Calculated properties

At the r2SCAN level, AlRh8 (No. 139) shows a magnetization of 0.18 T and a spin polarization ratio at the Fermi level of -13 %.
At the r2SCAN level, PtCo4 (No. 87) shows a magnetization of 1.58 T and a spin polarization ratio at the Fermi level of -73 %.
According to r2SCAN, Ga4Co5Mn (No. 123) has a magnetization of 0.48 T and a spin polarization ratio at the Fermi level of 11 %.
According to r2SCAN, Na2Np2VS6 (C2/m) has a magnetization of 0.41 T.
At the r2SCAN level, AlCoTa (No. 189) shows a magnetization of 0.27 T and a spin polarization ratio at the Fermi level of 68 %.
According to r2SCAN, Pt9MnSb2 (No. 123) has a magnetization of 0.32 T and a spin polarization ratio at the Fermi level of -22 %.
According to r2SCAN, PtCo2Mo (No. 119) has a magnetization of 0.62 T and a spin polarization ratio at the Fermi level of 24 %.
According to r2SCAN+U, CuCa2F6 (No. 136) has a magnetization of 0.092 T.
According to r2SCAN, ThCr2Si2-type Co2SrP2 (No. 139) has a magnetization of 0.16 T and a spin polarization ratio at the Fermi level of 29 %.
According to r2SCAN+rVV10, Bi2PtCa6 (No. 189) has a magnetization of 0.033 T and a spin polarization ratio at the Fermi level of -70 %.
According to r2SCAN, Zn6Co6Sc (No. 71) has a magnetization of 0.59 T and a spin polarization ratio at the Fermi level of 24 %.
At the r2SCAN+rVV10 level, Th6OsCl15 (Im-3m) shows a magnetization of 0.017 T and a spin polarization ratio at the Fermi level of -99 %.
At the r2SCAN+U level, VTl2KF6 (No. 14) shows a magnetization of 0.13 T.
According to r2SCAN+U, Mn2Fe3SnP6O24 (No. 1) has a magnetization of 0.37 T and a spin polarization ratio at the Fermi level of 100 %.
At the r2SCAN level, Ir5CoCr2 (No. 38) shows a magnetization of 0.087 T and a spin polarization ratio at the Fermi level of 27 %.
At the r2SCAN level, In4Ir2Sc3 (No. 174) shows a magnetization of 0.017 T and a spin polarization ratio at the Fermi level of 7 %.
According to r2SCAN+rVV10, Pb2PuCl8 (C2/m) has a magnetization of 0.15 T.
According to r2SCAN, CaSr (No. 51) has a magnetization of 0.001 T and a spin polarization ratio at the Fermi level of 22 %.
According to r2SCAN, LaNiRhSbAs (P4/nmm) has a magnetization of 0.028 T and a spin polarization ratio at the Fermi level of 32 %.
At the r2SCAN level, Ni5Ba (No. 191) shows a magnetization of 0.32 T and a spin polarization ratio at the Fermi level of -75 %.
According to r2SCAN+U, SrMnP2O8 (No. 147) has a magnetization of 0.25 T.
According to r2SCAN+U, MnAgF4 (No. 109) has a magnetization of 0.54 T.
At the r2SCAN level, Sc4FeSb (C2/c) shows a magnetization of 0.072 T and a spin polarization ratio at the Fermi level of -7 %.
At the r2SCAN+rVV10 level, FrAg4Cl7 (Immm) shows a magnetization of 0.032 T and a spin polarization ratio at the Fermi level of -8 %.